First-principles data

formula; space group; system; method; remark; result
PtN₂; -; (001) film, thickness ≈ 12 Å, Sb substituted for the outermost N; r2SCAN meta-GGA; doubtful: the gap is so narrow that the bands may be crossed or inverted; calculated minimum direct band gap 0.177 eV
TaW₃Mo₃N₇; No. 8; neutral vacant molybdenum site (site 3 of 3), periodic cell with 42 atoms; r²SCAN+D3(BJ)-ATM; -; electronic density of states near the Fermi level (within about 0.4 eV) 0.397 states/eV per atom
W4GeSi7; P4mm; Al substituting for Si (site 4 of 5), 1 in 28; r2SCAN meta-GGA; -; electronic density of states near the Fermi level (within about 0.4 eV) 0.158 states/eV per atom
TiNbMo4; Cmmm; (010) surface, 14.3 Å film; r2SCAN meta-GGA; doubtful; electronic density of states near the Fermi level (within about 0.2 eV) 1.132 states/eV per atom
CoNiAl6; R3m; -; MACE-MPA-0 (machine-learned potential); -; "elastic stiffness constant C44 36.57 GPa; polycrystalline Poisson's ratio ν (Hill average) 0.335; polycrystalline longitudinal sound velocity 6.364 km s⁻¹; shear sound speed (polycrystalline) 3.172 km s⁻¹; Debye temperature (elastic) 432.7 K"
MgAgCu; No. 129; -; r²SCAN+SOC; -; ΔE_f -0.07 eV atom⁻¹
ThNpO₂Se₂; No. 74; -; r²SCAN+SOC; doubtful; calculated band gap E_g 0.00 eV
Mg3Zr2Ga3; Pmmm; -; r2SCAN meta-GGA; -; "unit-cell parameter a 4.037 Å; b 4.237 Å; c lattice constant 8.704 Å"